Simulation summary

When KLaSiS$_{4}$ (P2$_{1}$) is calculated with r2SCAN+rVV10, the Si a-axis RMS displacement at 298 K is 0.101 Å, the b-axis RMS displacement of Si at 298 K is 0.105 Å, the rms thermal displacement of Si atoms parallel to c at 298 K is 0.110 Å, the S a-axis RMS displacement at 298 K is 0.119 Å, the b-axis RMS displacement of S at 298 K is 0.133 Å and the rms thermal displacement of S atoms parallel to c at 298 K is 0.117 Å.
When langasite-type Sr$_{3}$Al$_{3}$NbSi$_{2}$O$_{14}$ (at a temperature of 300 K) is calculated with r2SCAN, the upper cut-off frequency enclosing 50% of the integrated spectral thermal conductivity κ(ω) is 64 1/cm and the upper cut-off frequency enclosing 90% of the integrated spectral thermal conductivity κ(ω) is 310 1/cm.